Calculated properties

HSE06 gives the Mg_Ti-Mg_Ti complex in rutile titanium(IV) oxide (remark: sensitive to the host's soft mode; Mg_Ti–Mg_Ti(-4) may not be converged) a M_tot (q = -4) of 0 Bohr magnetons. HSE06 predicts that the Hᵢ-v_Zr complex in monoclinic zirconium oxide (remark: the host may rearrange around v_Zr–H_i(0)) has a M_tot (q = 0) of 1 Bohr magnetons.